Simulation summary

Calculations on GaCo3Sc2 (R-3m, no. 166) with WC yield a N(E) within ~0.2 eV of E_F of 1.200 states/eV per atom.
Calculations on TaK2FrO4 (I-42m, no. 121) with r²SCAN yield a formation enthalpy of -2.42 eV per atom.
With r2SCAN0, we obtain for BeCsP (P-6m2, no. 187) a calculated bandgap of 2.31 eV.
Calculations on ordered SrS0.8Se0.2 (C2/m, no. 12) with HSE yield a calculated bandgap of 3.23 eV.
With GGA-PBEsol, we obtain for ordered AlAs0.8Sb0.2 (R3m, no. 160) (remark: doubtful) a static relative permittivity of 12.1.
Calculations on LuZr4 (I4/m) with rev-vdW-DF2 yield a N(E) within ~0.2 eV of E_F of 1.542 states/eV per atom.
Calculations on TiLi2Cs2Te4 (C222, no. 21) with r²SCAN yield a CBM effective mass of 1.81 m_0.
With HISS+SOC, we obtain for SnNb2 (Cmmm, no. 65) a calculated bandgap of 0.00 eV.
With HSE12s, we obtain for chalcopyrite copper gallium ditelluride an average volume per atom of 27.8 Å^3/atom.
Calculations on SnAu2MgSr (I-4m2, no. 119) with SevenNet-0 (machine-learned potential) (remark: without LO-TO splitting) yield a highest phonon wavenumber at q = 0 (without LO–TO splitting) of 187 cm⁻¹.
With WC, we obtain for Cu6MgAl (Fm-3m) a N(E) within ~0.2 eV of E_F of 0.300 states/eV per atom.
With GGA-PBEsol, we obtain for Ru5Nb (Cmmm, no. 65) an average volume per atom of 14.1 Å^3/atom.
With r²SCAN, we obtain for In3N2P (P3m1, no. 156) (+3% [11-20] uniaxial strain) a minimum optical phonon frequency ω_min at the Γ point (imaginary modes negative) of 36.51 cm⁻¹.
With MACE-MPA-0 (machine-learned potential), we obtain for In2Pd3Au (Amm2, no. 38) a minimum optical phonon frequency ω_min at the Γ point (imaginary modes negative) of 46.65 cm⁻¹.
With r²SCAN, we obtain for PdZrTe4 (P-3m1, no. 164) a N(E) within ~0.2 eV of E_F of 0.280 states/eV per atom, a (ρλ)_avg over directions of 55.36 10⁻¹⁶ Ω m², a basal-plane resistivity scaling figure of merit (ρ_0λ) of 50.78 10⁻¹⁶ Ω m² and a ρ_0 × λ (∥ c) of 67.55 10⁻¹⁶ Ω m².
With GGA-PBEsol, we obtain for Heusler GaCo2Fe (+0.75% [111] uniaxial strain) (remark: without LO-TO splitting) a highest phonon wavenumber at q = 0 (without LO–TO splitting) of 266 cm⁻¹.
Calculations on Mg2Sr3BaAs2P2 (Cm, no. 8) with r2SCAN+D3(BJ) yield a harmonic average of the effective mass of holes over crystal directions of 0.522 m_0.
With PBEsol+DMFT, we obtain for MoSi2-type PdTi2 a long-time d-shell moment in the paramagnet (maximum over sites) of 0.074 μ_B, a maximum equal-time d-shell moment of 1.661 μ_B and a m*/m_band of 1.167.
Calculations on Hf2Zr3VN6 (P-62m) with TM yield an average volume per atom of 11.3 Å^3/atom.
With HSE, we obtain for FeSbO4 (ferric antimonate) (Cmmm, no. 65) a max. atomic spin moment m_s of 4.214 μ_B.
With rVV10, we obtain for HfSnSe2Te2 (Pm) a minimum optical phonon frequency ω_min at the Γ point (imaginary modes negative) of 46.74 cm⁻¹.
Calculations on NiAl3 (nickel trialuminide) (C2/m, no. 12) with r²SCAN yield an average volume per atom of 13.8 Å^3/atom.
Calculations on Ba2Ca4P2SbAs (I4mm) with r²SCAN yield a harmonic average of the effective mass of holes over crystal directions of 1.730 m_0, a max. Γ phonon freq. (computed cell) of 318.1 cm⁻¹ and an energy of mixing ΔE_mix (reference states: BaCa2PSb and BaCa2PAs, both in space group P4mm) of 1.482 meV per atom.
With r²SCAN, we obtain for Al4PAs3 (P-4m2) a harmonic average of the effective mass of holes over crystal directions of 0.290 m_0, a polycrystalline shear modulus in the Voigt-Reuss-Hill approximation of 46.86 GPa, a Hill-averaged Young's modulus of 117.6 GPa, an elastic constant C11 of 151.7 GPa and an elastic constant C12 of 29.92 GPa.